{"formula": "tetragonal Ir2CoNiCu2Al6", "sg": "I4mm", "xc": "HSE06 hybrid DFT", "bulk modulus B0 [GPa]": 179}
{"formula": "tetragonal Ba2Ag2SeTeCl2", "sg": "P4mm", "xc": "PET-MAD-S 1.6+D3(BJ) (machine-learned potential)", "bulk modulus B0 [GPa]": 38}
{"formula": "rhombohedral ScCdInO4", "sg": "R3m", "xc": "MACE-MPA-0 (machine-learned potential)", "bulk modulus B0 [GPa]": 128}
{"formula": "Fe2NiPd", "sg": "Cmmm", "xc": "DFT (PBEsol)", "bulk modulus B0 [GPa]": 205}
{"formula": "Hg4SSe3", "sg": "Cm", "xc": "DFT (PBEsol)", "bulk modulus B0 [GPa]": 53}
{"formula": "trigonal Ga6NP4As", "sg": "P3m1", "xc": "DFT (PBEsol)", "bulk modulus B0 [GPa]": 87}
{"formula": "Hf2CN4", "sg": "P-3m1", "xc": "DFT (PBEsol)", "bulk modulus B0 [GPa]": 177}
{"formula": "Mg2RhAl3", "sg": "R-3m", "xc": "DFT (PBEsol)", "bulk modulus B0 [GPa]": 98}